DFT results

CdI2 (cadmium diiodide), 2D sheet, biaxial strain ε∥ = +2.25% by DFT (PBE) -> ionization potential 6.5 eV